Calculations on the point defect v_Bi in russellite Bi2O6W (4a position (0.02, 0.08, 0), optimal growth conditions for forming this defect) with r2SCAN with HSE06 band edges yield a formation energy with Fermi level in mid gap of 3.08 eV.